Calculations on defect chalcopyrite zinc thiogallate with r2SCAN meta-GGA yield a mean atomic volume of 21 Å3/atom.